Calculated properties

Q: What does r2SCAN molecular dynamics give for the recoil ejection of O from the surface of initially clean Ru(10-10) surface with O at a coverage of 6.5 × 10¹⁴ cm⁻² (kick along the outward normal to the O atom, which has 3 O-Ru bonds to the surface and is outermost, 0.92 nm² cell at 0 K) (remark: not checked against measurements)?
A: The estimated final outward KE of ejected O following a recoil of 6.101 eV is 0.05 eV and the estimated final outward KE of ejected O following a recoil of 7.996 eV is 2.23 eV.

Task: estimate the r2SCAN molecular dynamics result for the recoil ejection of O from the surface of initially bare Ge(100), with buckled dimers (p(2×2)), then modified (added O: 0.8 per nm²) (kick along the outward normal to the O atom, which has 2 O-Ge bonds to the surface and is outermost, 1.28 nm² cell at 0 K) (remark: not checked against measurements).
Answer: estimated final outward KE of ejected O following a recoil of 7.036 eV 0.42 eV and estimated final outward KE of ejected O following a recoil of 8.885 eV 2.54 eV

Q: What does r2SCAN molecular dynamics give for the recoil ejection of O from the surface of bare bixbyite In2O3(111) (kick 25° from the outward normal at a random open azimuth to the O atom, which has 3 O-In bonds to the surface and is outermost, 1.78 nm² cell at 0 K) (remark: not checked against measurements)?
A: The estimated final outward KE of ejected O following a recoil of 7.03 eV is 0.15 eV, the estimated final outward KE of ejected O following a recoil of 7.509 eV is 0.54 eV and the estimated final outward KE of ejected O following a recoil of 9.545 eV is 2.23 eV.